Computed values

With r2SCAN with HSE06 band edges, we obtain for Gd on Al's site in Al3O3N (R-3m) (site 6c at 0 0 0.37) (remark: 4f levels left out) a (+1/0) defect level above the top of the valence band of 1.07 eV and a (+1/0) defect level below the bottom of the conduction band of 4.79 eV.

With r2SCAN + spin-orbit coupling, we obtain for Nb2Fe3Ru (P63/mmc, No. 194) a magnetic anisotropy energy density of -2.26 MJ/m³ and an anisotropy energy E_ani of -0.40 meV per magnetic atom.

Calculations on CuAu6Zn8 (R-3, No. 148) with r2SCAN meta-GGA yield a Vzz(Au) of -5.59 ×10²¹ V/m² and an EFG asymmetry parameter η at the Au site of 0.46.

With r2SCAN + spin-orbit coupling, we obtain for Cs2PbMnF6 (Fm-3m, No. 225) a Mn orbital magnetic moment (spin quantization axis along [1 1 −1]) of 0.005 μ_B and a Mn orbital magnetic moment (spin quantization axis along [1 −1 0]) of 0.005 μ_B.

Calculations on Ca4HoO(BO3)3 (Cm, No. 8) (evaluated at temperature T = 300 K) with r2SCAN meta-GGA yield a LTC along the b-axis of 1.6 W/mK and a lattice thermal conductivity κl in the c direction of 2.3 W/mK.

With r2SCAN+rVV10, we obtain for a tetragonal NbP (001)/cubic YN (100) junction an interface dipole Δ of 1.49 eV.

With r2SCAN + spin-orbit coupling, we obtain for PbO (Pnma) an intrinsic Seebeck coefficient at 900 K with DOS scattering of -1091 uV/K.

Calculations on the junction between In0.4375Al0.5625As0.5P0.5 and InxGa1−xP (x = 0.875) grown on In0.875Ga0.125P(001) with HSE06 + spin-orbit coupling yield a conduction band step from In0.4375Al0.5625As0.5P0.5 to In0.875Ga0.125P of -0.488 eV.

Calculations on NiRh2 (Cmcm, No. 63) with r2SCAN meta-GGA yield a Curie point Tc of 481 K and a magnon bandwidth of 774 meV.

Calculations on NaAgOsBr6 (P-31c, No. 163) with r2SCAN+rVV10 yield a Vzz(Os) of 29.7 ×10²¹ V/m², an EFG asymmetry parameter η at the Os site of 0.78, an Os NQCC (absolute value) of 617 MHz and an Os NQR frequency ν_NQR (highest line) of 339 MHz.

Calculations on CrSn(SO4)2 (C2/m, No. 12) with r2SCAN + spin-orbit coupling yield a Cr orbital magnetic moment (spin quantization axis along [1 −0.05 −0.16]) of -0.037 μ_B and a Cr orbital magnetic moment (spin quantization axis along [0.15 −0.13 1]) of -0.012 μ_B.

Calculations on a trigonal GeO2 (10-11)/scheelite-type ZrGeO4 (001) junction with r2SCAN+rVV10 yield an interface separation energy of 1.31 J/m2 and an interface dipole Δ of 0.78 eV.

With r2SCAN + spin-orbit coupling, we obtain for KNaCoO3 (C2/c) a magnetic anisotropy energy density of 0.84 MJ/m³ and an anisotropy energy E_ani of 0.42 meV per magnetic atom.

With r2SCAN+rVV10, we obtain for CuPtTe4 (P2/m, No. 10) a Vzz(Pt) of 6.00 ×10²¹ V/m² and an EFG asymmetry parameter η at the Pt site of 0.07.

Calculations on the Ir (110)/single-layer WSSe (Se side down) junction with r2SCAN+rVV10 yield a ΔE_vac on adding the sheet of -0.002 eV.

Calculations on Sr3CaIrO6 (R-3c, No. 167) with r2SCAN meta-GGA yield a calculated Eg (with SOC) of 0.35 eV.